DFT (PBEsol) predicts that cubic Sr₂Pt [No. 225] has a mean atomic volume of 31.9 Å³ per atom.
HSE06 hybrid DFT predicts that tetragonal titanium nitride fluoride (TiNF) [No. 109] has a calculated band gap E_g of 3.04 eV.
r2SCAN meta-GGA gives trigonal V₂Re₂NiBe₇ [No. 164] a mean atomic volume of 9.9 Å³ per atom.
r2SCAN with independent particles and r2SCAN's gap, where absorption reaches 1 per μm gives orthorhombic KNaPdTe₂ [No. 36] (gap: own, wavelength: 2000, thickness: 500) (remark: by direct transitions alone, 0.44 eV above the indirect gap) a threshold energy hν for an absorption coefficient of 1 per micron of 1.36 eV.
r2SCAN meta-GGA predicts that trigonal BaLaPt₂Sb₂ [No. 164] has a heat of formation of -1.24 eV atom⁻¹.
DFT (PBEsol) gives orthorhombic Ra₃SrBi₂ [No. 71] a heat of formation of -0.70 eV atom⁻¹.
r2SCAN meta-GGA predicts that cubic LiTiPd₂ [No. 225] has a heat of formation of -0.52 eV atom⁻¹.
r2SCAN+rVV10 predicts that monoclinic Sr₅Cu₆ThO₁₂ [No. 12] has a net magnetic moment μ of 0.00 μB/atom.